At the PBE+D3 level, AuAg₃As₄O₁₂ (space group C2) (remark: doubtful: it includes the strain energy of another functional's geometry) shows an AgAsO₃–AuAsO₃ mixing energy (C2/c endmembers as reference) of 8.610 meV/atom.